DFT results

- indium gallium oxide (amorphous, 1 In per 5 Ga), O atom (bonded to 3 In at 2.06 to 2.09 Å), defect-free, quenched sample 1: r2SCAN (remark: such values missed their lab check; a learned potential made the glass) ¹⁷O NMR quadrupolar coupling parameter C_Q 5.73 MHz, EFG tensor asymmetry 0.42
- OH-terminated disordered RuO2 layer on Ru(0001) at 3.8 OH/nm², modelling native ruthenium oxide, reaction OH* + AcOH → OAc* + H2O (AcOH = acetic acid), 1.57 nm² cell, gas at 10 Pa: transition-state theory on rev-vdW-DF2//r2SCAN+rVV10 (remark: this method missed its lab check on sticking probabilities; an upper limit; its electronic state is in doubt; no saddle was found; one patch of a glass that a learned potential made; the path is probably at a poor site) log10 γ (γ = reaction probability per collision) at 250 °C 0.0
- Sc-doped wurtzite AlN with Sc on 8.33% of cation sites, (0001) film at -3% biaxial strain, one quasi-random Al44Sc4N48 cell: PBEsol (remark: the same calculation in r2SCAN+rVV10 missed its lab check) ε_∞,⊥ 4.72, electronic contribution-only relative permittivity ε_∞,33, 3 ∥ c 5.00
- molybdenite (molybdenum(IV) sulfide) in P63/mmc, Sb_S: HSE06 (remark: may be too deep; not checked against measurements) acceptor ionization energy (-1/0) 0.11 eV, trap depth E_c − E_t (-1/0) 1.34 eV
- CHCHCHCC* → CHCHCH* + C2* on Ni-terminated δ-Ni2Si(100) (lattice parameters b < a < c): r2SCAN+rVV10//rev-vdW-DF2 (remark: the same calculation in rev-vdW-DF2 missed its lab check) forward barrier E_a,fwd, referenced to the adsorbed reactant 1.47 eV
- wurtzite AlN in which Ca replaces 18.8% of the cations and 6.25% of the N sites are left vacant for charge compensation, stress-free, one quasi-random Al39Ca9N45 cell, single domain: r2SCAN (remark: the same calculation in r2SCAN+rVV10 missed its lab check) d33 8.2 pm/V, d31 -3.4 pm/V, d15 -3.4 pm/V, d33,f (clamped film, along c) 5.39 pm/V
- Co at the (11-21)[1-100] symmetric tilt grain boundary in hcp Ru, substituting for Ru, 4.77 solute atoms per nm²: PBEsol (remark: the functionals differ on the solute's moment) magnetic moment at the Co solute site 0.74 μ_B
- α-quartz silicon dioxide, Ge_Si-O_i associate, charge 0, C1 symmetry, atom: the defect's O, with 1 O and 1 Si as neighbours: r2SCAN valence angle ∠(O–O–Si) 98 °
- N-decorated O vacancy near the interface of amorphous Al2O3 on amorphous In3GaZn2O8, 6.7 Å into the amorphous In3GaZn2O8 from interface 2: HSE06 (remark: one site in one model; the defect moves or rebonds away from this site; a lower structure may be missing; not checked against measurements) E_b(N) at constant q = +2 (vs. free N atom, E_b > 0 means bound) 1.28 eV, binding energy of N relative to a free N atom (positive if bound), Fermi level at the CBM of amorphous In3GaZn2O8 2.49 eV
- SiN* → N* + Si* on Al/Sc-terminated Al3Sc(111): optB88-vdW//rev-vdW-DF2 (remark: the same calculation in rev-vdW-DF2 missed its lab check) forward barrier E_a,fwd, referenced to the adsorbed reactant 0.83 eV
- F-terminated amorphous Al2O3 (7.2 F nm⁻²), C atom (bonded to 3 H and Al; one of 2 alike) of intact adsorbed AlMe2Cl, coverage 0.90 per nm²: r2SCAN+rVV10 (remark: one small patch, and a learned potential made the glass; the surface is metastable, as it has a lower form; a bond of the surface opens) C-H bond distance 1.09 angstrom, C-Al bond distance 1.93 angstrom, perpendicular height above the outermost heavy atom of the adsorbate-free substrate 3.2 angstrom
- Sr-doped tetragonal (P42/nmc) Hf0.5Zr0.5O2 with Sr on 6.25% of cation sites and compensating vacancies on 3.12% of O sites, stress-free, one quasi-random Hf15Zr15Sr2O62 cell: PBEsol (remark: not checked against measurements; the tetragonal cell is distorted, and is tetragonal only on average) smallest of the three pseudocubic lattice parameters 5.101 angstrom, pseudocubic lattice parameter b_pc, with a_pc ≤ b_pc ≤ c_pc 5.114 angstrom, longest pseudocubic lattice parameter 5.159 angstrom
- short-circuited Ru(0001)/Pca2_1-Hf0.5Zr0.5O2(111)/Ru(0001) heterostructure, 6 cation planes thick, ordered alloy, hcp Ru strained to fit the film, abrupt single-domain model, polarization counted from cubic fluorite, polarized from bottom to top, with one O vacancy in the outermost layer at the bottom interface, one per 45 Å², neutral cell: r2SCAN+rVV10 (remark: not checked against measurements) distance from the vacancy to the nearest Zr atom after relaxation 2.08 angstrom, distance from the vacancy to the nearest Ru atom after relaxation 1.79 angstrom, distance from the vacancy to the nearest O atom after relaxation 2.20 angstrom, distance from the vacancy to the nearest Hf atom after relaxation 2.04 angstrom
- Si28B6P4O75 model of BPSG with three B and two P for every 14 Si, one Xe atom: rev-vdW-DF2 on r2SCAN+rVV10 geometries (remark: not checked against measurements; the glass is a bond-switching model) binding energy at the deepest site in the host (free gas as zero, negative if bound, median across 5 cells) -0.04 eV
- Hf(OEt)4 adsorbed on Si(100)-(2×1), with one Cl on each dimer atom, coverage 0.42 per nm², reacted: HfC8H20O4Cl2 (with Cl2 from the surface, on Si): r2SCAN+rVV10 (remark: not checked against measurements; counts from the monomer, though the vapour can be largely dimers; other products may be lower) adsorption energy with surface reaction, referenced to the gas-phase molecule (exothermic negative) -1.43 eV
- gallium zinc oxide (amorphous, 2 Ga per 1 Zn), O atom (bonded to 2 Ga and 1 Zn; 3.26 Å from the defect) (the lower in coupling of 2 such) at an O vacancy (charge +2; the missing O was bonded to 3 Ga; nearest metals Ga at 2.4 Å, Ga at 2.5 Å, Ga at 2.6 Å, Ga at 2.8 Å and Zn at 3.0 Å): LAK on r2SCAN geometries (remark: such values missed their lab check; a learned potential made the glass; includes a lasting rearrangement of the glass) ¹⁷O NMR quadrupolar coupling parameter C_Q 3.03 MHz
- amorphous In-Ga-Zn oxide (In:Ga:Zn = 1:1:4), O atom (neighbours Ga at 1.84 Å (which has 4 O), Zn at 1.91 Å (4 O), Zn at 1.94 Å (4 O)), defect-free, quenched sample 4: r2SCAN (remark: not checked against measurements; a learned potential made the glass) O 1s binding energy shift in the initial-state approximation, relative to the O mean in the pristine film -0.37 eV
- ZnO (P63mc) with In on 2.08% of the Zn sites (8.8×10²⁰ cm⁻³), periodic array of neutral dopants, at the undoped r2SCAN lattice, no spin-orbit coupling: LAK on r2SCAN geometries (remark: not checked against measurements) VBM energy of the doped crystal relative to the pristine VBM, after alignment at the host cores -0.015 eV, unfolded weight at the valence band edge E_v 96 %, In-projected weight of the valence-band edge 0.1 %, shift of the conduction band minimum on doping, referenced to the host atomic cores -0.108 eV, band-unfolding weight of the CBM state 98 %, CBM weight on In 5.1 %
- H loss from adsorbed CH3CHCH2 to give CH3CCH2* and H* on β-Mo2N(001) with Mo/N termination: harmonic transition-state theory on r2SCAN+rVV10//rev-vdW-DF2 (remark: the same calculation in rev-vdW-DF2 missed its lab check on barriers) log10(k_f/s⁻¹) at 200 °C 8.9, log10(k_f/s⁻¹) at 300 °C 9.7, log10(k_f/s⁻¹) at 400 °C 10.2, log10(k_rev/s⁻¹) at 300 °C, per site at unit coverages 7.6, log10 of the reactive sticking probability at 300 °C 0.0
- MgO in Fm-3m, Fe on Mg's site, charge +1, 5 unpaired electrons: r2SCAN Fe off-centering distance d_off 0.00 angstrom
- gallium(III) nitride, N_Ga, net spin 0 μB at charge 0 and 1 μB at charge -1, in a metastable form at charge 0: HSE06 (remark: such values missed their lab check) emission linewidth at 0 K for hole capture by the -1 charge state 0.38 eV
- nitrogen incorporated in place of oxygen in an amorphous oxide of In, Ga and Zn in the atomic ratio 5:1:3, at an O site originally bonded to Ga at 1.85 Å, Zn at 1.94 Å, Zn at 1.95 Å: HISS (remark: a learned potential made the glass; not checked against measurements, and a related check on crystals missed; a single hole may be bound too weakly; one site in one model) donor ionization energy (0/+1) 1.44 eV, trap depth E_c − E_t (-1/0) 1.00 eV, trap level E_t − E_v (0/+1) 1.68 eV, acceptor ionization energy (-1/0) 2.12 eV
- gallium(III) phosphide, Zn_Ga, charge -1, no free-carrier scattering, 1e20 defects/cm³: r2SCAN + T-matrix and Boltzmann transport (remark: this method missed its lab check on dopants that give free carriers; the defect's scattering is probably a little low) average inverse relaxation time for phonon-defect scattering at 0.5 THz 0.0010 ns⁻¹, average inverse relaxation time for phonon-defect scattering at 1 THz 0.017 ns⁻¹, average inverse relaxation time for phonon-defect scattering at 1.5 THz 0.097 ns⁻¹, average inverse relaxation time for phonon-defect scattering at 2 THz 0.50 ns⁻¹, average inverse relaxation time for phonon-defect scattering at 3 THz 7.9 ns⁻¹
- CCHCHCHC/Co(0001) adsorption system: rev-vdW-DF2 total net Bader charge summed over the adsorbate atoms -0.92 e, adsorbate-induced work function change, one adsorbate per 0.85 nm² -0.66 eV, harmonic ν_max of the adsorbate 3080 cm-1
- H3PO4-mediated hydrolytic scission of the Si–O bond in aqueous Si(OH)3-OAl(OH)2(H2O) (a molecular model of aluminum silicate), 3 further explicit waters, etchant at 1 mol/L, associative path: LC-ωPBE-D3(BJ)/SMD//B3LYP-D4 (remark: this method missed its lab check; the metal has fewer neighbors than in many solids, so may react far more easily than its film; the metal may hold too few waters; forms with a further bridge, which can be much lower, were left out) effective activation Gibbs energy at 25 °C (maximum rise above the lowest preceding minimum, reactants included) 76.3 kJ/mol, log10 of the pseudo-first-order Eyring rate constant per bond in s⁻¹ at 25 °C and 1 mol/L etchant -0.6
- clean Ge(100)-p(2×2) surface with asymmetric dimers, C atom (in CH3AlCl; bonded to 3 H and Al) of reacted AlMe2Cl (split into CH3AlCl (on Ge) and CH3 (on Ge)), coverage 0.78 per nm²: r2SCAN ΔSCF on r2SCAN+rVV10 geometries (remark: its lab check passed, but had no case like this; other products may be lower) binding energy E_b of the carbon 1s level with respect to the vacuum level of the surface without adsorbates (calibrated to one measured line) 287.75 eV
- the gas-phase protolysis CoCp2 + HI → CoCpI + CpH: r2SCAN-D4//ωB97X-D3(BJ) (remark: the same calculation in ωB97M-V missed its lab check on transition metals' reaction enthalpies) ΔH of reaction at 298 K 22.7 kJ/mol
- isolated system of one neutral magnesium atom and one neutral antimony atom, lowest electronic state found, classical scattering by the repulsive part of the potential, by centre-of-mass energy: scalar-relativistic ωB97M-V (remark: not checked against measurements; the basis may hold a barely bound electron too tightly) diffusion cross-section Q⁽¹⁾ at E = 3000 eV 0.537 Å²
- amorphous MoO3 slab with a surface OH density of 4.1 per nm², modeling the native oxide on molybdenum, acetylacetone (enol) adsorbed, 1.46 nm² cell: transition-state theory on optB88-vdW//r2SCAN+rVV10 (remark: not checked against measurements; a structure isn't fully relaxed; one patch of a glass that a learned potential made) molecular desorption activation energy from the local Arrhenius slope at 250 °C 1.01 eV, log10 k_des (k_des in s⁻¹) for desorption of the intact molecule at 150 °C 6.5, log10 k_des (k_des in s⁻¹) for desorption of the intact molecule at 250 °C 8.8, log10 k_des (k_des in s⁻¹) for desorption of the intact molecule at 350 °C 10.3, log10 k_des (k_des in s⁻¹) for desorption of the intact molecule at 450 °C 11.4
- Si(111) with H termination away from the reaction site, reaction Br* + H* → HBr(g) (recombinative desorption) at two neighbouring top atoms (Ge-Br and Ge-H), 1.15 nm² cell: transition-state theory on RPBE//r2SCAN+rVV10 (remark: r2SCAN+rVV10 missed its lab check on barriers; the products lie above the transition state) log10(k/s⁻¹) at 400 °C -2.2, log10(k/s⁻¹) at 600 °C 1.4, log10(k/s⁻¹) at 800 °C 3.7, log10(k/s⁻¹) at 1000 °C 5.3
- HF-induced Si–O bond scission in Si(CH3)2F–OSiH3 (low-k OSG cluster model) in water, 3 further explicit waters, etchant at 1 mol/L, associative path: ωB97M-V/SMD//B3LYP-D4 (remark: this method missed its lab check; the change with temperature is unreliable) effective activation Gibbs energy at 80 °C (maximum rise above the lowest preceding minimum, reactants included) 78.3 kJ/mol, log10 of the pseudo-first-order Eyring rate constant per bond in s⁻¹ at 80 °C and 1 mol/L etchant 1.3
- the gas-phase dissociation COCl2⁻ → ClCO⁻ (as loosely held pieces) + Cl: ωB97M-V//ωB97X-D3(BJ) (remark: not checked against measurements) reaction energy for dissociation at 0 K 1.05 eV